Relaxed structures from a DFT study of Re on Zn's site in MgZnSe2 (P-4m2)

They can include metastable forms and reference structures, such as a clean host or a free molecule. Learned potentials proposed many of the starting structures, and made any amorphous part.

A periodic cell (Mg12ReSe24Zn11, charge -2, atomic moments summing to 2.7 μB), relaxed in r2SCAN+rVV10 with forces of up to 0.26 eV/Å left:
48
Lattice="-4.0806 -8.1612 -5.8158 4.0806 -8.1612 5.8158 -8.1612 4.0806 5.8158" pbc="T T T"
Zn -6.081 -6.094 -2.928
Re -2.196 -6.11 -1.966
Se -2.153 -8.608 -1.619
Se -6.09 -8.18 -1.597
Se -2.13 -3.622 -1.621
Se -1.993 -12.235 -1.465
Se -6.118 -4.036 -1.548
Mg -0.235 -7.718 -0.25
Mg -3.981 -7.743 -0.128
Mg -3.977 -4.436 -0.119
Mg -0.001 -12.208 0.148
Mg -4.046 -12.114 0.05
Mg -12.169 -4.08 0.071
Mg -8.101 -4.007 0.068
Se -0.018 -2.251 1.296
Se -0.069 -9.95 1.364
Se -4.03 -2.179 1.434
Se -4.074 -10.008 1.493
Se -8.081 -6.162 1.487
Se 0.101 -14.283 1.627
Se 0.022 -6.085 1.708
Se -8.228 -2.061 1.684
Se -4.154 -6.096 1.816
Zn -10.244 -6.377 2.637
Zn -6.063 -2.071 2.792
Zn -1.973 -2.063 2.794
Zn -6.06 -10.154 2.918
Zn -2.017 -10.133 2.873
Zn -2.03 -6.104 3.045
Zn 2.08 -6.089 3.01
Zn -6.196 -6.11 3.118
Se -6.083 -0.025 4.245
Se -6.062 -12.212 4.309
Se 2.104 -8.109 4.346
Se -2.001 -4.006 4.342
Se -6.136 -8.183 4.421
Se -2.032 -8.171 4.393
Se -6.156 -4.005 4.37
Mg -8.319 -0.408 5.504
Mg -4.072 -4.011 5.811
Mg -4.027 -0.022 5.751
Mg -4.073 -8.229 5.949
Mg 0.047 -8.211 5.857
Se -4.027 -6.053 7.313
Se 0.02 -6.085 7.308
Se -4.063 -1.998 7.379
Zn -6.188 -5.821 8.485
Zn -1.995 -6.1 8.752

A periodic cell (Mg12ReSe24Zn11, charge -1, atomic moments summing to 3.1 μB), relaxed in r2SCAN+rVV10 with forces of up to 0.18 eV/Å left:
48
Lattice="-4.0806 -8.1612 -5.8158 4.0806 -8.1612 5.8158 -8.1612 4.0806 5.8158" pbc="T T T"
Mg -4.062 -8.108 -5.743
Zn -6.132 -6.094 -2.945
Re -2.012 -6.107 -2.507
Se -6.116 -8.159 -1.558
Se -2.008 -12.27 -1.485
Se -2.071 -8.423 -1.506
Se -6.15 -4.049 -1.529
Se -2.082 -3.792 -1.504
Mg -4.067 -12.206 0.015
Mg -8.137 -8.153 -0.026
Mg -4.079 -8.099 -0.03
Mg -4.09 -4.104 -0.027
Mg -8.157 -4.017 0.047
Mg 0.021 -12.248 0.078
Se -4.097 -10.154 1.528
Se -0.021 -10.114 1.483
Se -8.109 -6.123 1.503
Se 0.02 -2.091 1.461
Se -4.041 -2.043 1.507
Se 0.038 -14.259 1.631
Se -4.067 -6.105 1.557
Se 0.008 -6.105 1.56
Se -8.172 -2.024 1.615
Zn -10.188 -6.254 2.821
Zn -6.113 -10.183 2.931
Zn -2.036 -10.176 2.891
Zn -6.106 -6.109 2.949
Zn -2.026 -6.113 2.943
Zn -6.085 -2.016 2.856
Zn -1.99 -2.035 2.863
Se -6.121 -12.214 4.323
Se -2.045 -8.156 4.316
Se -6.114 -8.149 4.33
Se 2.064 -8.083 4.332
Se -2.015 -4.052 4.292
Se -6.102 -4.049 4.297
Se -6.109 0.011 4.293
Mg -8.204 -3.976 5.739
Mg -8.21 -0.077 5.732
Mg 0.005 -8.144 5.831
Mg -4.061 -4.049 5.807
Mg -4.077 -8.183 5.877
Se -4.072 -6.079 7.329
Se -0.044 -6.092 7.346
Se -4.069 -2.015 7.346
Zn -6.143 -5.95 8.658
Zn -6.102 -2.016 8.742
Zn -2.064 -6.094 8.754

A periodic cell (Mg24ReSe48Zn23, charge +3, atomic moments summing to 1.7 μB), relaxed in r2SCAN+rVV10 with forces of up to 0.14 eV/Å left:
96
Lattice="0 8.1612 11.6317 8.1612 -12.2419 0 8.1612 12.2419 0" pbc="T T T"
Mg 8.168 4.098 0.007
Mg 12.239 4.099 0.008
Se 8.137 -6.122 1.515
Se 8.174 -2.05 1.517
Se 4.112 -2.033 1.522
Se 12.234 -2.05 1.516
Se 8.174 2.037 1.505
Se 12.235 2.038 1.506
Se 4.114 6.122 1.515
Se 8.174 6.131 1.528
Se 12.235 6.132 1.53
Se 8.135 10.211 1.519
Se 8.231 -10.194 1.588
Se 4.005 2.047 1.597
Zn 10.206 -5.915 2.741
Zn 10.203 9.99 2.747
Zn 6.088 -6.087 2.901
Zn 6.167 -2.075 2.899
Zn 10.204 -2.029 2.896
Re 2.035 2.045 2.914
Zn 10.205 2.041 2.933
Zn 10.203 6.108 2.91
Zn 6.161 6.155 2.901
Zn 6.08 10.168 2.895
Zn 6.343 2.046 3.066
Zn 14.069 2.048 3.065
Se 2.04 0.067 4.221
Se 2.044 4.019 4.227
Se 6.122 -4.081 4.294
Se 10.206 -4.078 4.298
Se 6.125 -0.024 4.287
Se 10.203 -0.004 4.282
Se 14.281 -0.025 4.287
Se 6.13 4.11 4.296
Se 10.204 4.081 4.292
Se 14.282 4.112 4.298
Se 6.127 8.162 4.291
Se 10.203 8.159 4.31
Mg 8.155 -4.08 5.812
Mg 8.184 0.002 5.823
Mg 12.221 0.001 5.822
Mg 8.186 4.093 5.84
Mg 12.222 4.092 5.838
Mg 4.094 8.163 5.811
Mg 8.152 8.158 5.826
Mg 12.253 8.158 5.826
Mg 4.183 0.022 5.903
Mg 4.189 4.06 5.909
Mg 16.221 4.06 5.912
Mg 8.057 12.259 5.906
Se 8.173 -6.112 7.34
Se 8.159 -2.041 7.324
Se 8.156 2.04 7.334
Se 12.252 2.039 7.333
Se 4.078 6.13 7.338
Se 8.168 6.129 7.349
Se 12.242 6.127 7.348
Se 4.093 10.2 7.324
Se 8.179 10.197 7.345
Se 12.229 10.202 7.342
Se 4.074 2.04 7.396
Se 8.171 14.279 7.395
Zn 6.13 -2.033 8.701
Zn 10.207 -2.036 8.662
Zn 6.156 2.047 8.749
Zn 10.204 2.071 8.685
Zn 2.045 6.098 8.715
Zn 6.134 6.118 8.713
Zn 10.205 6.117 8.733
Zn 14.275 6.118 8.712
Zn 6.118 10.206 8.705
Zn 6.09 14.288 8.749
Zn 10.204 10.2 8.751
Zn 10.203 14.285 8.793
Se 6.112 -0.015 10.11
Se 10.206 -0.005 10.05
Se 2.043 4.098 10.124
Se 6.121 4.089 10.1
Se 10.204 4.07 10.098
Se 14.287 4.089 10.1
Se 2.047 8.177 10.058
Se 6.131 8.175 10.098
Se 10.206 8.159 10.106
Se 14.278 8.178 10.093
Se 6.133 12.227 10.111
Se 10.204 12.235 10.125
Mg 8.185 0.102 11.531
Mg 0.018 8.068 11.532
Mg 4.071 8.069 11.539
Mg 4.063 12.344 11.535
Mg 4.093 4.07 11.62
Mg 8.163 4.096 11.602
Mg 12.244 4.097 11.601
Mg 8.171 8.143 11.622
Mg 12.239 8.146 11.622
Mg 8.152 16.312 11.619

A periodic cell (Mg24ReSe48Zn23, charge +1), relaxed in r2SCAN+rVV10:
96
Lattice="0 8.1612 11.6317 8.1612 -12.2419 0 8.1612 12.2419 0" pbc="T T T"
Mg 8.166 4.088 0.004
Mg 12.239 4.088 0.003
Se 8.157 -6.117 1.523
Se 4.09 -2.039 1.524
Se 8.163 -2.042 1.526
Se 12.24 -2.042 1.525
Se 8.157 2.04 1.52
Se 12.246 2.04 1.519
Se 4.09 6.125 1.523
Se 8.164 6.126 1.528
Se 12.241 6.126 1.528
Se 8.154 10.205 1.522
Se 8.184 -10.199 1.55
Se 4.053 2.043 1.556
Zn 6.113 -6.111 2.902
Zn 10.204 -6.066 2.861
Zn 6.131 -2.05 2.906
Zn 10.202 -2.041 2.904
Re 2.036 2.043 2.915
Zn 10.202 2.042 2.918
Zn 14.229 2.042 2.95
Zn 6.131 6.131 2.903
Zn 10.202 6.124 2.906
Zn 6.111 10.193 2.902
Zn 10.202 10.151 2.857
Zn 6.175 2.042 2.951
Se 6.12 -4.081 4.288
Se 10.202 -4.088 4.293
Se 2.04 0.023 4.261
Se 6.123 -0.007 4.287
Se 10.202 -0.003 4.286
Se 14.281 -0.006 4.286
Se 2.043 4.061 4.264
Se 6.125 4.09 4.289
Se 10.203 4.087 4.29
Se 14.281 4.09 4.287
Se 6.121 8.162 4.286
Se 10.2 8.173 4.292
Mg 8.156 -4.079 5.812
Mg 4.119 0.01 5.841
Mg 8.169 0.003 5.819
Mg 12.233 0.003 5.819
Mg 4.123 4.074 5.846
Mg 8.17 4.086 5.826
Mg 12.235 4.085 5.825
Mg 16.282 4.074 5.845
Mg 4.086 8.164 5.813
Mg 8.155 8.159 5.815
Mg 12.244 8.16 5.814
Mg 8.12 12.249 5.842
Se 8.171 -6.119 7.337
Se 8.161 -2.041 7.335
Se 8.158 2.04 7.343
Se 12.246 2.04 7.342
Se 4.073 6.124 7.338
Se 8.162 6.128 7.344
Se 12.242 6.127 7.343
Se 4.084 10.202 7.336
Se 8.169 10.202 7.336
Se 12.233 10.205 7.333
Se 4.077 2.039 7.356
Se 8.165 14.28 7.354
Zn 6.121 -2.037 8.707
Zn 10.203 -2.038 8.704
Zn 6.13 2.04 8.734
Zn 10.203 2.048 8.715
Zn 2.041 6.115 8.725
Zn 6.122 6.12 8.718
Zn 10.203 6.121 8.725
Zn 14.283 6.12 8.716
Zn 6.121 10.203 8.713
Zn 10.202 10.201 8.728
Zn 6.113 14.283 8.733
Zn 10.201 14.282 8.744
Se 6.118 -0.012 10.109
Se 10.205 -0.004 10.095
Se 2.04 4.085 10.109
Se 6.118 4.083 10.103
Se 10.201 4.078 10.104
Se 14.285 4.084 10.102
Se 2.043 8.169 10.095
Se 6.121 8.169 10.104
Se 10.203 8.164 10.104
Se 14.283 8.172 10.098
Se 6.127 12.233 10.11
Se 10.203 12.239 10.108
Mg 8.17 0.043 11.599
Mg 4.082 4.076 11.626
Mg 8.16 4.091 11.621
Mg 12.242 4.091 11.621
Mg 4.077 8.127 11.604
Mg 8.165 8.156 11.629
Mg 12.24 8.156 11.628
Mg 4.077 12.282 11.604
Mg 8.158 16.317 11.625
Mg 8.166 20.368 11.597

A periodic cell (Mg24ReSe48Zn23, charge -1, atomic moments summing to 3.4 μB), relaxed in r2SCAN+rVV10:
96
Lattice="0 8.1612 11.6317 8.1612 -12.2419 0 8.1612 12.2419 0" pbc="T T T"
Mg 8.161 -12.18 0.013
Mg 4.071 0.012 0.004
Mg 4.079 4.052 0.024
Mg 8.186 -8.244 0.071
Se 8.128 -6.082 1.448
Se 8.124 10.169 1.444
Se 4.101 -2.071 1.479
Se 8.182 -2.01 1.492
Se 12.251 -2.025 1.49
Se 8.2 2.022 1.485
Se 12.249 2.032 1.511
Se 4.101 6.148 1.486
Se 8.167 6.111 1.508
Se 12.239 6.108 1.51
Se 8.281 -10.231 1.622
Se 4.095 2.026 1.57
Zn 10.178 -5.936 2.775
Zn 14.345 2.029 2.828
Zn 10.184 10.015 2.762
Zn 6.126 -6.123 2.893
Zn 6.137 -2.04 2.882
Zn 10.217 -1.979 2.88
Zn 6.166 2.027 2.883
Zn 10.22 2.03 2.888
Zn 6.128 6.121 2.906
Zn 10.206 6.061 2.904
Zn 6.13 10.203 2.886
Re 2.373 2.029 3.591
Se 6.126 -4.08 4.268
Se 10.21 -3.999 4.272
Se 6.152 -0.014 4.263
Se 10.2 0.019 4.295
Se 14.262 -0.001 4.264
Se 10.197 4.048 4.296
Se 6.147 4.077 4.261
Se 14.267 4.068 4.258
Se 1.961 4.394 4.285
Se 10.206 8.087 4.274
Se 6.119 8.167 4.273
Se 10.122 11.908 4.289
Mg 4 0.36 5.612
Mg 3.998 3.709 5.619
Mg 8.166 -4.073 5.8
Mg 8.152 -0.011 5.823
Mg 12.245 -0.028 5.807
Mg 8.149 4.077 5.82
Mg 12.249 4.089 5.804
Mg 16.289 4.075 5.802
Mg 4.08 8.085 5.814
Mg 8.163 8.165 5.793
Mg 12.249 8.251 5.807
Mg 8.126 12.236 5.798
Se 4.082 5.957 7.21
Se 12.251 10.369 7.221
Se 8.168 -6.117 7.322
Se 8.16 -2.046 7.348
Se 8.178 2.033 7.35
Se 12.256 2.03 7.32
Se 8.16 6.128 7.324
Se 12.253 6.16 7.299
Se 4.079 10.16 7.321
Se 8.152 10.195 7.329
Se 8.187 14.274 7.328
Se 4.145 2.028 7.519
Zn 2.099 6.107 8.648
Zn 6.057 6.104 8.642
Zn 10.256 10.232 8.634
Zn 10.207 -2.055 8.73
Zn 6.06 -2.014 8.675
Zn 10.221 2.02 8.718
Zn 10.217 6.136 8.687
Zn 14.294 6.155 8.696
Zn 6.117 10.177 8.711
Zn 6.135 14.258 8.698
Zn 6.192 2.021 8.818
Zn 10.209 14.277 8.755
Se 14.285 4.084 10.046
Se 10.222 8.188 10.047
Se 10.207 -0.012 10.115
Se 2.037 4.096 10.097
Se 6.144 4.114 10.099
Se 10.226 4.089 10.069
Se 2.043 8.129 10.086
Se 6.096 8.13 10.074
Se 14.288 8.184 10.079
Se 6.11 12.224 10.092
Se 10.196 12.221 10.103
Se 6.16 -0.037 10.15
Mg 4.093 4.052 11.592
Mg 8.183 4.127 11.588
Mg 12.266 4.099 11.588
Mg 8.167 8.167 11.561
Mg 12.246 8.177 11.595
Mg 8.154 12.229 11.617
Mg 12.244 12.229 11.618
Mg 8.144 16.29 11.583

A periodic cell (Mg24ReSe48Zn23, atomic moments summing to 0.8 μB), relaxed in r2SCAN+rVV10:
96
Lattice="0 8.1612 11.6317 8.1612 -12.2419 0 8.1612 12.2419 0" pbc="T T T"
Mg 8.142 -8.171 0.028
Mg 4.099 -0.011 0.003
Mg 16.304 0.009 0.025
Mg 4.106 4.092 0.005
Se 8.148 -6.114 1.524
Se 4.08 -2.044 1.528
Se 8.159 -2.039 1.522
Se 12.238 -2.04 1.524
Se 4.228 2.039 1.542
Se 8.208 2.042 1.506
Se 12.211 2.041 1.508
Se 4.082 6.125 1.527
Se 8.159 6.123 1.526
Se 12.235 6.123 1.526
Se 8.15 10.197 1.524
Se 8.08 -10.204 1.605
Re 2.094 2.043 2.796
Zn 6.112 -6.12 2.912
Zn 10.192 -6.104 2.897
Zn 6.122 -2.041 2.907
Zn 10.199 -2.039 2.906
Zn 6.24 2.041 2.945
Zn 10.21 2.038 2.92
Zn 14.189 2.04 2.942
Zn 6.121 6.12 2.907
Zn 10.198 6.118 2.91
Zn 6.114 10.199 2.909
Zn 10.195 10.191 2.902
Se 2.019 0.026 4.235
Se 2.02 4.061 4.233
Se 6.118 -4.079 4.291
Se 10.196 -4.078 4.291
Se 6.137 -0.007 4.296
Se 10.195 -0.004 4.297
Se 14.248 -0.01 4.3
Se 6.133 4.087 4.298
Se 10.195 4.08 4.296
Se 14.25 4.089 4.301
Se 6.112 8.16 4.291
Se 10.195 8.161 4.292
Mg 8.156 -4.085 5.82
Mg 4.069 0.02 5.778
Mg 8.164 -0.012 5.835
Mg 12.222 -0.012 5.838
Mg 4.067 4.072 5.782
Mg 8.163 4.081 5.833
Mg 12.223 4.084 5.837
Mg 16.306 4.074 5.79
Mg 4.073 8.16 5.819
Mg 8.153 8.164 5.815
Mg 12.237 8.167 5.816
Mg 8.142 12.256 5.791
Se 8.169 -6.13 7.337
Se 4.077 2.044 7.322
Se 4.063 6.11 7.329
Se 8.161 6.125 7.343
Se 12.242 6.13 7.348
Se 8.159 10.214 7.325
Se 12.239 10.223 7.319
Se 8.16 14.288 7.324
Se 8.169 -2.051 7.356
Se 8.165 2.033 7.353
Se 12.229 2.034 7.355
Se 4.068 10.19 7.359
Zn 6.114 -2.037 8.713
Zn 6.115 2.036 8.716
Zn 2.037 6.126 8.734
Zn 6.11 6.116 8.706
Zn 10.2 6.121 8.724
Zn 14.289 6.121 8.72
Zn 6.123 10.201 8.718
Zn 10.201 10.213 8.703
Zn 6.124 14.284 8.712
Zn 10.2 14.292 8.702
Zn 10.198 -2.049 8.752
Zn 10.196 2.025 8.751
Se 6.12 -0.004 10.105
Se 10.198 -0.017 10.147
Se 2.035 4.079 10.103
Se 6.109 4.079 10.095
Se 10.195 4.08 10.111
Se 14.279 4.078 10.1
Se 2.035 8.16 10.14
Se 6.121 8.156 10.091
Se 10.2 8.171 10.089
Se 14.284 8.168 10.101
Se 6.13 12.245 10.095
Se 10.202 12.254 10.085
Mg 4.074 4.081 11.628
Mg 8.146 4.083 11.625
Mg 12.24 4.082 11.63
Mg 8.162 8.158 11.619
Mg 12.235 8.158 11.622
Mg 12.233 12.249 11.624
Mg 8.17 12.251 11.623
Mg 8.155 16.322 11.627

A periodic cell (Mg24ReSe48Zn23, charge +2, atomic moments summing to 0.9 μB), relaxed in r2SCAN+rVV10:
96
Lattice="0 8.1612 11.6317 8.1612 -12.2419 0 8.1612 12.2419 0" pbc="T T T"
Mg 8.163 4.087 0.01
Mg 12.236 4.087 0.011
Se 8.145 -6.126 1.509
Se 4.104 -2.031 1.51
Se 8.166 -2.048 1.519
Se 12.237 -2.048 1.518
Se 8.155 2.037 1.524
Se 12.245 2.037 1.525
Se 4.101 6.118 1.508
Se 8.168 6.128 1.526
Se 12.237 6.128 1.527
Se 8.138 10.213 1.509
Se 8.191 -10.197 1.593
Se 4.039 2.044 1.599
Zn 10.204 -6.016 2.805
Zn 10.201 10.099 2.794
Zn 6.102 -6.102 2.896
Zn 6.146 -2.063 2.9
Zn 10.202 -2.039 2.897
Re 2.031 2.044 2.912
Zn 10.2 2.041 2.928
Zn 6.142 6.14 2.896
Zn 10.201 6.118 2.908
Zn 6.096 10.179 2.898
Zn 6.229 2.04 3.01
Zn 14.169 2.04 3.012
Se 2.038 0.035 4.218
Se 2.04 4.049 4.225
Se 6.118 -4.084 4.287
Se 10.202 -4.091 4.286
Se 6.117 -0.021 4.296
Se 10.2 -0.007 4.284
Se 14.281 -0.023 4.296
Se 6.122 4.102 4.298
Se 10.2 4.085 4.292
Se 14.281 4.103 4.299
Se 6.123 8.159 4.286
Se 10.2 8.176 4.287
Mg 8.156 -4.081 5.806
Mg 8.173 0 5.819
Mg 12.225 0 5.819
Mg 8.174 4.089 5.831
Mg 12.227 4.088 5.831
Mg 4.086 8.162 5.806
Mg 8.157 8.159 5.814
Mg 12.243 8.159 5.814
Mg 4.139 0.017 5.874
Mg 4.147 4.063 5.879
Mg 16.256 4.061 5.879
Mg 8.095 12.256 5.876
Se 8.171 -6.117 7.335
Se 8.157 -2.044 7.326
Se 8.155 2.038 7.335
Se 12.246 2.038 7.335
Se 4.073 6.126 7.336
Se 8.165 6.129 7.344
Se 12.239 6.128 7.343
Se 4.084 10.198 7.327
Se 8.173 10.198 7.34
Se 12.227 10.202 7.337
Se 4.075 2.039 7.38
Se 8.163 14.278 7.378
Zn 6.123 -2.034 8.703
Zn 10.201 -2.034 8.681
Zn 6.144 2.043 8.744
Zn 10.2 2.062 8.694
Zn 2.041 6.106 8.719
Zn 6.128 6.119 8.712
Zn 10.202 6.119 8.729
Zn 14.276 6.118 8.711
Zn 6.116 10.205 8.706
Zn 10.201 10.2 8.745
Zn 6.094 14.284 8.744
Zn 10.199 14.286 8.766
Se 6.112 -0.015 10.112
Se 10.202 -0.003 10.067
Se 2.039 4.092 10.116
Se 6.119 4.087 10.099
Se 10.2 4.074 10.098
Se 14.282 4.087 10.099
Se 2.041 8.174 10.071
Se 6.123 8.172 10.099
Se 10.201 8.16 10.108
Se 14.277 8.175 10.094
Se 6.126 12.229 10.112
Se 10.2 12.239 10.12
Mg 8.178 0.06 11.563
Mg 4.087 4.073 11.622
Mg 8.16 4.089 11.611
Mg 12.24 4.09 11.609
Mg 0.01 8.109 11.56
Mg 4.069 8.11 11.566
Mg 8.163 8.153 11.629
Mg 12.238 8.154 11.628
Mg 4.062 12.3 11.567
Mg 8.152 16.315 11.622

A periodic cell (Mg12ReSe24Zn11, charge -1, atomic moments summing to 3.1 μB), relaxed in r2SCAN+rVV10 with forces of up to 0.17 eV/Å left:
48
Lattice="-4.0806 -8.1612 -5.8158 4.0806 -8.1612 5.8158 -8.1612 4.0806 5.8158" pbc="T T T"
Mg -4.093 -8.145 -5.773
Zn -6.249 -6.127 -2.861
Zn -2.032 -10.189 -2.839
Se -2.051 -8.127 -1.56
Se -2.033 -12.243 -1.489
Se -6.137 -8.179 -1.488
Se -6.171 -4.08 -1.492
Se -2.069 -4.05 -1.544
Mg -4.077 -12.251 0.023
Mg -8.17 -8.155 0.036
Mg -4.053 -8.154 -0.015
Mg -0.046 -8.146 -0.017
Mg -8.218 -4.059 0.046
Mg -4.084 -4.084 -0.018
Mg -0.06 -4.076 -0.007
Mg 0.02 -12.236 0.057
Se -0.235 -14.272 1.502
Se -4.097 -10.196 1.532
Se -0.044 -10.167 1.542
Se -8.162 -6.117 1.546
Se -4.083 -6.117 1.53
Se -0.015 -6.113 1.534
Se -4.015 -2.051 1.536
Se -7.947 -2.031 1.5
Se 0.029 -2.047 1.536
Re -10.21 -1.991 2.646
Zn -6.135 -10.197 2.916
Zn -2.067 -10.201 2.941
Zn -6.121 -6.113 2.912
Zn -2.046 -6.127 2.921
Zn 2.012 -6.1 2.942
Zn -1.99 -2.039 2.917
Zn 1.975 -10.16 2.981
Zn -6.015 -2.042 2.957
Se -6.156 -12.234 4.3
Se -6.138 -8.156 4.294
Se -2.084 -8.15 4.317
Se 2.01 -8.115 4.33
Se -6.111 -4.096 4.328
Se -2.037 -4.083 4.308
Se -6.132 0.007 4.338
Mg -0.037 -8.165 5.838
Mg -4.074 -4.088 5.845
Mg -4.14 -8.162 5.871
Se -4.146 -6.109 7.374
Se -0.104 -6.127 7.363
Se -4.105 -2.041 7.364
Zn -2.12 -6.133 8.75

A periodic cell (Mg12ReSe24Zn11, charge +3, net moment 2 μB), relaxed in HSE06:
48
Lattice="-4.0806 -8.1612 -5.8158 4.0806 -8.1612 5.8158 -8.1612 4.0806 5.8158" pbc="T T T"
Re -2.052 -6.12 -2.905
Zn -6.3 -6.111 -2.743
Se -2.055 -8.093 -1.621
Se -2.052 -4.152 -1.609
Se -2.042 -12.245 -1.506
Se -6.124 -8.188 -1.536
Se -6.115 -4.035 -1.506
Mg -8.188 -4.156 -0.06
Mg -4.189 -8.141 0.067
Mg -4.175 -4.123 0.09
Se -4.058 -10.194 1.495
Se -0.036 -10.198 1.519
Se -8.138 -6.114 1.514
Se -0.048 -2.05 1.504
Se -4.09 -2.047 1.508
Se 0.077 -14.28 1.595
Se -4.055 -6.136 1.556
Se -0.016 -6.128 1.566
Se -8.251 -2.027 1.616
Zn -10.208 -6.321 2.735
Zn -6.12 -10.194 2.834
Zn -2.078 -10.157 2.914
Zn -6.103 -6.143 2.907
Zn -2.074 -2.086 2.927
Zn -2.039 -6.13 2.97
Zn -5.935 -2.043 3.083
Se -6.099 -12.212 4.248
Se -6.114 -8.187 4.259
Se -2.038 -8.177 4.332
Se 2.041 -8.153 4.324
Se -6.133 -4.114 4.3
Se -2.052 -4.087 4.306
Se -6.12 0.037 4.29
Mg -8.126 -8.057 5.73
Mg -4.107 -8.051 5.745
Mg -8.11 3.977 5.725
Mg -0.006 -8.156 5.833
Mg -4.075 -4.072 5.82
Mg -0.02 -4.061 5.806
Mg -4.076 -0.012 5.821
Mg -8.085 -4.046 5.88
Mg -8.071 -0.048 5.877
Se -4.052 -6.118 7.347
Se 0.035 -6.104 7.317
Se -4.096 -2.039 7.327
Zn -6.117 -5.92 8.568
Zn -1.995 -6.095 8.702
Zn -6.101 -2.041 8.719

A periodic cell (Mg12ReSe24Zn11, net moment 1 μB), relaxed in HSE06:
48
Lattice="-4.0806 -8.1612 -5.8158 4.0806 -8.1612 5.8158 -8.1612 4.0806 5.8158" pbc="T T T"
Mg -4.099 -8.149 -5.785
Zn -6.225 -6.126 -2.878
Se -2.071 -8.118 -1.586
Se -2.066 -4.118 -1.589
Se -2.039 -12.244 -1.511
Se -6.152 -8.179 -1.519
Se -6.152 -4.068 -1.527
Mg -0.009 -12.25 0.029
Mg -8.163 -8.163 0.031
Mg -4.102 -8.148 -0.027
Mg -8.154 -4.079 0.027
Mg -4.098 -4.111 -0.034
Se -4.094 -10.187 1.508
Se -0.024 -10.174 1.494
Se -8.141 -6.121 1.541
Se -4.08 -6.128 1.516
Se -0.001 -6.121 1.501
Se -4.014 -2.061 1.485
Se 0.014 -2.064 1.497
Se -0.086 -14.279 1.601
Se -8.015 -2.029 1.555
Re -10.155 -2.038 2.79
Zn -6.116 -10.198 2.927
Zn -2.054 -10.193 2.893
Zn 2.01 -10.184 2.899
Zn -10.198 -6.131 2.904
Zn -6.102 -6.131 2.929
Zn -2.033 -6.119 2.895
Zn 2.032 -6.12 2.907
Zn -2.004 -2.051 2.9
Zn -5.984 -2.04 2.943
Se -6.128 -12.225 4.336
Se -6.116 -8.17 4.333
Se -2.04 -8.157 4.285
Se 2.033 -8.156 4.304
Se -6.094 -4.086 4.307
Se -2.037 -4.085 4.291
Se -6.103 0.005 4.31
Mg -0.012 -8.159 5.818
Mg -4.057 -8.147 5.83
Mg -8.176 -4.059 5.766
Mg -4.063 -4.081 5.832
Mg -0.006 -4.075 5.818
Mg -8.179 -0.018 5.772
Se -0.064 -6.116 7.333
Se -4.093 -6.113 7.353
Se -4.077 -2.045 7.357
Zn -2.071 -6.106 8.755

A periodic cell (Mg12ReSe24Zn11, charge -1, net moment 4 μB), relaxed in HSE06:
48
Lattice="-4.0806 -8.1612 -5.8158 4.0806 -8.1612 5.8158 -8.1612 4.0806 5.8158" pbc="T T T"
Mg -4.065 -8.153 -5.693
Zn -6.068 -6.098 -2.962
Re -1.725 -6.113 -2.28
Se -2.165 -8.465 -1.558
Se -6.12 -8.164 -1.569
Se -6.139 -4.045 -1.554
Se -2.166 -3.76 -1.563
Se -1.998 -12.221 -1.449
Mg -4.072 -12.209 0.025
Mg -4.12 -8.144 0.001
Mg -4.122 -4.07 -0.005
Mg -8.149 -4.047 0.013
Mg 0.016 -12.204 0.123
Se -0.047 -9.972 1.37
Se -0.008 -2.232 1.352
Se -8.116 -6.128 1.492
Se -4.06 -6.106 1.533
Se -4.039 -2.029 1.515
Se 0.094 -14.259 1.609
Se -4.098 -10.17 1.556
Se -8.13 -2.036 1.569
Se 0.056 -6.104 1.707
Zn -10.245 -6.305 2.735
Zn -1.947 -2.054 2.843
Zn -1.986 -10.146 2.869
Zn -6.107 -6.112 2.943
Zn -6.063 -2.023 2.903
Zn -6.118 -10.181 2.959
Zn -2.03 -6.1 2.969
Zn 2.1 -6.096 3.035
Se -6.137 -12.219 4.346
Se -2.056 -8.151 4.338
Se -6.128 -8.138 4.348
Se -6.103 -4.058 4.298
Se -2.036 -4.038 4.324
Se -6.114 0.009 4.295
Se 2.079 -8.132 4.368
Mg -8.292 -3.673 5.592
Mg -8.294 -0.373 5.596
Mg 0.004 -8.134 5.835
Mg -4.082 -4.034 5.831
Mg -4.064 -0.005 5.788
Mg -4.088 -8.159 5.873
Se -4.074 -6.075 7.337
Se -0.016 -6.092 7.358
Se -4.073 -2.007 7.372
Zn -6.205 -5.899 8.572
Zn -2.051 -6.091 8.767

A periodic cell (Mg12ReSe24Zn11, net moment 1 μB), relaxed in HSE06 with forces of up to 0.19 eV/Å left:
48
Lattice="-4.0806 -8.1612 -5.8158 4.0806 -8.1612 5.8158 -8.1612 4.0806 5.8158" pbc="T T T"
Zn -6.246 -6.119 -2.875
Se -2.04 -8.116 -1.589
Se -2.041 -4.118 -1.583
Se -2.041 -12.238 -1.523
Se -6.145 -8.176 -1.525
Se -6.155 -4.063 -1.518
Mg -4.083 -12.235 0
Mg -0.015 -12.238 0.014
Mg -8.15 -8.164 0.033
Mg -4.086 -8.149 -0.038
Mg -8.153 -4.065 0.046
Mg -4.087 -4.111 -0.041
Mg -0.024 0.004 0.014
Se -4.09 -10.184 1.505
Se -0.024 -10.175 1.494
Se -8.132 -6.121 1.541
Se -4.074 -6.129 1.508
Se -0.002 -6.121 1.505
Se -4.015 -2.062 1.482
Se 0.017 -2.062 1.489
Se -0.134 -14.279 1.561
Se -8.051 -2.035 1.605
Re -10.226 -2.029 2.778
Zn -6.112 -10.198 2.927
Zn -2.054 -10.192 2.893
Zn 2.009 -10.189 2.894
Zn -10.196 -6.127 2.893
Zn -6.094 -6.133 2.929
Zn -2.035 -6.123 2.899
Zn 2.033 -6.12 2.905
Zn -5.989 -2.043 2.938
Zn -2.002 -2.049 2.893
Se -6.121 -12.221 4.342
Se -6.112 -8.171 4.336
Se -2.049 -8.162 4.296
Se 2.029 -8.161 4.294
Se -6.082 -4.09 4.307
Se -2.033 -4.083 4.286
Se -6.086 0.003 4.311
Mg -0.01 -8.159 5.817
Mg -8.156 -4.058 5.771
Mg -4.055 -4.082 5.834
Mg -8.158 -0.022 5.775
Mg -4.062 -8.163 5.853
Se -0.076 -6.115 7.333
Se -4.091 -6.112 7.356
Se -4.073 -2.045 7.36
Zn -2.075 -6.105 8.764
